We ran GGA-PBEsol on O_i at the ⟨100⟩ edge dislocation in W (Im$\bar{3}$m) (b = ⟨100⟩, line direction ⟨011⟩, slip plane (011), defect spacing of 8.9 Å along the line) (remark: the same calculation in r2SCAN missed its lab check) and found that its defect–dislocation interaction energy, with attraction counted as positive is 4.07 eV.

When an O atom (bonded to 4 In; 2.91 Å from the defect) at an O vacancy with one H 3.9 Å away (charge +1; as H on metal; the missing O was bonded to 1 In and 3 Zn; the metals nearest to the vacant site are Zn at 2.0 Å, Zn at 2.1 Å, Zn at 2.4 Å, In at 2.5 Å and In at 3.0 Å) in non-crystalline In–Ga–Zn oxide with [In]:[Ga]:[Zn] = 3:1:1 is calculated with HSE06 on r2SCAN geometries (remark: such values missed their lab check; a learned potential made the glass), the electric quadrupole coupling constant C_Q of the O-17 nucleus is 3.52 MHz.

We ran r2SCAN meta-GGA on V_O defect in the interface region of Al$_2$SiO$_5$ on GaN(0001) (d = 3.3 Å into a-Al$_2$SiO$_5$ from interface 2 (GaN N face (000$\bar{1}$) / Al$_2$SiO$_5$), site bonded to 1×Al + 1×Si) (remark: one site in one model; one charge is only metastable; a nearby site is lower; a lower state of another sort isn't counted; includes a wider rearrangement of the stack; a lower structure may be missing; the same calculation in HSE06 missed its lab check) and found that its thermodynamic charge-state transition energy (+2/+1) from the valence band top of GaN is 2.79 eV.

When the etch step (*N)2(*NH)SiF + HF(g) → (*N)(*NH)SiF2 + *NH (HF breaking the Si-N back bond (to *N)) on (0001) surface of β-Si$_3$N$_4$ terminated by OH (6.0 nm⁻²) and NH (6.0 nm⁻²) (periodic slab with a lateral area of 1.50 nm²) is calculated with transition-state theory on HSE06-D3(BJ)//r2SCAN+rVV10 with a ωB97M-V cluster correction (remark: r2SCAN+rVV10 missed its lab check on barriers; a higher saddle may lie on the way; the saddle may be that of another motion; the surface is metastable, as it has a lower form), the decadic logarithm of the barrier-crossing rate constant in s⁻¹ from the adsorbed state at 25 °C is -11.2, the decadic logarithm of the barrier-crossing rate constant in s⁻¹ from the adsorbed state at 250 °C is -1.3 and the decadic logarithm of the barrier-crossing rate constant in s⁻¹ from the adsorbed state at 600 °C is 3.9.

When an ordered monolayer of the phosphonic acid C12H24F3O3P (R-PO(OH)2 → RPO3H* + ½ H2, R = 12,12,12-trifluorododecyl) on unmodified aluminum (111) (packing density 4.15 molecules/nm², 2 per supercell) is calculated with optB88-vdW on rev-vdW-DF2 geometries (remark: not checked against measurements; noisy by about 0.05 eV), the WF of the uncoated surface is 4.21 eV.

When the vapor-phase conversion of HfI$_4$ and SiH$_2$Cl$_2$ into HfHI$_3$ and SiHCl$_2$I by exchange of ligands is calculated with PBE0-D3(BJ)//ωB97X-D3(BJ) (remark: not checked against measurements), the Δ$_r$H(298 K) is 114.6 kJ/mol.

We ran r2SCAN-D4//ωB97X-D3(BJ) on the entrance-channel complex of the gas-phase CoCl$_2$ + SiH$_2$Cl$_2$ → Co(SiH$_2$Cl)Cl$_3$ oxidative addition (total spin 3/2) (remark: not checked against measurements) and found that its relative enthalpy ΔH at 298 K (isolated reactants taken as zero) is -36.5 kJ/mol.

We ran optB86b-vdW on r2SCAN geometries on solute Sc atoms in CTa (Fm$\bar{3}$m) (chemical-potential range limited by precipitation of the pure elements or by vacancies forming spontaneously, without other compounds as competing phases) (remark: the same calculation in r2SCAN missed its lab check; this route is in doubt) and found that its activation energy for Ta-vacancy-mediated diffusion at equilibrium under Ta-rich conditions, referenced to the most stable site is 8.85 eV and its C-rich equilibrium activation enthalpy of diffusion via V_Ta, with its most stable site as the zero of energy is 8.26 eV.

We ran RPBE//rev-vdW-DF2 on CH2OH adsorbed on Ru(0001) precovered with 1.9 (MeCp) per nm² (1.59 nm² cell) (remark: the same calculation in rev-vdW-DF2 missed its lab check on clean surfaces) and found that its ΔE$_f$ (vs. CH$_4$(g), H$_2$O(g), H$_2$(g)) is 1.89 eV.

When the reaction Ga(OH)* + 2 F* → Ga vacancy + GaF2(OH)(g) at a top Ga atom (originally bonded to 5 F) on five-coordinate site of GaF$_3$(01$\bar{1}$2) (lateral cell area of 2.01 nm²) is calculated with HSE06-D3(BJ)//r2SCAN+rVV10 (remark: not checked against measurements), the energy change on desorption of the etch product is 4.71 eV.

We ran ωB97M-V//ωB97X-D3(BJ) on gaseous Cr(CO)3(NH3) (name: amminetricarbonylchromium) (remark: not checked against measurements; a ground state's spin is unsure) and found that its adiabatic IE is 5.54 eV.

When the wet-etch step cleaving the Ge-H bond of Ge(SiH$_3$)$_3$-H (SiGe cluster model) with OH⁻ and N(CH$_3$)$_4$⁺ in water (microsolvated with 3 more H2O, 1 mol/L etchant, pre-formed etchant complex, another alternative beyond the first, associative) is calculated with PBE0-D3(BJ)/SMD//B3LYP-D4 (remark: this method missed its lab check; ωB97M-V's barriers for Ge and SiGe are far above those from measured etch rates), the maximum Gibbs energy rise from the reactants or any minimum to a later transition state at 25 °C is 119.7 kJ/mol.

When CH$_4$ on the pristine SrO-terminated (001) surface of tetragonal SrTiO$_3$ (non-dissociative adsorption, θ = 0.83 nm⁻²) is calculated with r2SCAN+rVV10 (remark: the real surface's reconstruction is left out), the shortest C-Sr bond length between adsorbate and surface is 3.10 Å and the largest adsorption-induced change in C-H bond length is 0.007 Å.

When CH$_3$CHCHCH$_2$/Ir(100) is calculated with rev-vdW-DF2, the minimum adsorbate–surface C–Ir distance is 2.13 Å and the longest carbon-carbon bond length in the adsorbate is 1.51 Å.

When the aqueous conversion of [Cu(H2O2)(O2)(H2O)4]⁺ (octahedral, triplet, ligand bound by 1 O and 1 OH, protonated at O and coordinated O) to [Cu(H2O2)(O2)(H2O)3]⁺ (octahedral, singlet, ligand bound by 2 O and 1 OH, protonated at O and coordinated O) (balanced by liquid water; ligand, in any protonation state: peroxide) is calculated with r2SCAN-D4/SMD//B3LYP-D4 with no outer waters (remark: not checked against measurements; a ligand is largely a radical, so the oxidation state is only formal), the standard free energy change ΔG° at 25 °C is 62.6 kJ/mol.

We ran r2SCAN ΔSCF on r2SCAN+rVV10 geometries on an O atom (in C6H14O2Ti; bonded to C and Ti; one of 2 alike) of the adsorbed product of the step O-H* + O-Ti(OiPr)3* → (O)2Ti(OiPr)2* + iPrOH (earlier: Ti(OiPr)4 binds at O-H and loses OiPr as iPrOH) on a-InGaZnO$_4$ (6.9 OH/nm²) (adsorption density 0.86 nm⁻²) (remark: its lab check passed, but had no case like this; one small patch, and a learned potential made the glass; the surface is metastable, as it has a lower form; the product may have lower forms) and found that its binding energy E$_b$ of the oxygen 1s level with respect to the vacuum level of the surface without adsorbates (calibrated to one measured line) is 535.80 eV, its O 1s chemical shift referenced to the substrate's own O 1s line is 1.25 eV, its O 1s core-level shift excluding final-state screening, relative to the same line of the substrate is 0.33 eV and its relaxation contribution to the O 1s chemical shift with respect to the substrate peak is 0.92 eV.

We ran ωB97M-V//r2SCAN+rVV10 on F2 adsorbed on bare rutile TiO2(110) (coverage 0.87 per nm², intact) (remark: not checked against measurements; depends on the slab's thickness; at best metastable, as a reacted form is lower in r2SCAN+rVV10) and found that its adsorption energy E$_{ads}$ (negative = exothermic) is -0.10 eV.

When the SiH$_2$(OH)–SbH$_2$ cluster model of Sb-doped silicon with its Si–Sb bond cleaved by NH$_2$O⁻ in aqueous solution (plus 3 explicit H2O, etchant conc. 1 M, proceeding associatively) is calculated with PBE0-D3(BJ)/SMD//B3LYP-D4 (remark: this method missed its lab check), the Gibbs free energy of the reactant complex relative to the separated reactants at 25 °C is -20.6 kJ/mol, the Gibbs free energy of the first transition state (Si-O bond formation) relative to the separated reactants at 25 °C is 16.6 kJ/mol, the Gibbs free energy at 25 °C of adduct intermediate Int1 referenced to the infinitely separated reactants is -22.1 kJ/mol, the ΔG‡(TS2) with respect to the separated reactants for Si–Sb bond scission at 25 °C is -10.6 kJ/mol, the Gibbs free energy of the second intermediate (bond cleaved, new group on the central atom) relative to the separated reactants at 25 °C is -39.6 kJ/mol and the Gibbs free energy change at 25 °C from the isolated reactants to the third transition state (transfer of hydrogen) is -14.0 kJ/mol.

We ran r2SCAN meta-GGA on an O atom (bonded to 4 In; 3.30 Å from the defect) at an O vacancy (charge 0; the missing O was bonded to 1 In and 3 Zn; nearest metals Zn at 1.6 Å, In at 1.6 Å, Zn at 2.2 Å, Zn at 2.8 Å and In at 3.3 Å) in amorphous ternary oxide containing indium and zinc in a mole ratio of 1 to 2 (remark: not checked against measurements; a learned potential made the glass; it may ionize in a larger cell; with the core hole its sign may differ) and found that its O 1s binding energy shift in the initial-state approximation, relative to the O mean in the pristine film is -0.11 eV and its initial-state O 1s core-level binding energy shift relative to the same atom in the defect-free structure is -0.32 eV.

When interstitial O near the interface of amorphous HfO2 on amorphous In2O3 (2.5 Å into the amorphous HfO2 from interface 1, bonded to 2 Hf + 1 O at charge +2, bonded to 3 Hf at charge -2, Fermi level at the VBM of amorphous In2O3, against O2 molecules) is calculated with HSE06 hybrid DFT (remark: one site in one model; includes a wider rearrangement of the stack; the defect moves or rebonds away from this site; not converged with the cell's size; its depth differs with its charge; not checked against measurements), the E$_{form}$(q = -2) is 2.75 eV.

We ran transition-state theory on HSE06-D3(BJ)//r2SCAN+rVV10 on the reaction O-B(OiPr)2* + H2O → O-B(OH)(OiPr)* + iPrOH (co-reactant's ligand exchange; following O-H* + B(OiPr)3 → O-B(OiPr)2* + iPrOH; the grafted B is bonded to one O of the surface) on (101)-oriented alpha-cristobalite SiO$_2$ with a silanol number of 4.9 OH/nm2 (all single silanols) (periodic cell with a 1.63 nm² cross section) (remark: r2SCAN+rVV10 missed its lab check on barriers; the products lie above the transition state) and found that its log10 of the gas-surface reaction rate per available site (s⁻¹) at a reactant partial pressure of 1 Torr and 100 °C is -1.2, its log10 of the gas-surface reaction rate per available site (s⁻¹) at a reactant partial pressure of 1 Torr and 200 °C is -0.9, its log10 of the gas-surface reaction rate per available site (s⁻¹) at a reactant partial pressure of 1 Torr and 300 °C is -0.7, its log10 of the gas-surface reaction rate per available site (s⁻¹) at a reactant partial pressure of 1 Torr and 400 °C is -0.5, its decadic logarithm of the unimolecular rate constant (s⁻¹) for reaction of the adsorbed complex at 100 °C is 2.7 and its decadic logarithm of the unimolecular rate constant (s⁻¹) for reaction of the adsorbed complex at 200 °C is 4.5.

When a defect pair of phosphorus on the nitrogen site and phosphorus on the nitrogen site in GaN (defect charge +2, Cs point symmetry) is calculated with r2SCAN meta-GGA, the ⟨d(P–Ga)⟩ over 3 Ga neighbors of the defect P is 2.254 Å and the net spin magnetic moment is 0 μB.

When the aqueous-phase ligand exchange equilibrium [Rh(H$_2$O)$_6$]³⁺ + C$_3$H$_4$N$_2$ ⇄ [Rh(C$_3$H$_4$N$_2$)(H$_2$O)$_5$]³⁺ + H$_2$O (ligand, in any protonation state: imidazole) is calculated with PBE0-D3(BJ)/SMD//B3LYP-D4 with no outer waters (remark: the same calculation in ωB97M-V/SMD missed its lab check; the method's mean absolute error on like measurements is 10.0 log units), the log10 of the complex formation constant at 25 °C is 14.4.

We ran r2SCAN meta-GGA on a defect pair of tellurium at a substitutional site and a silicon vacancy in Si (ground-state configuration in each charge state) and found that its lowest principal value of the force dipole tensor at defect charge q = -1, Fermi level at the top of the valence band (positive when it dilates the crystal) is -8.8 eV, its elastic dipole P$_{mid}$ (intermediate eigenvalue, positive for outward expansion of the crystal), charge -1, E$_F$ = VBM is -4.3 eV and its largest principal elastic dipole component, q = -1, Fermi level referenced to and set at the VBM (positive sign for lattice dilation) is 0.2 eV.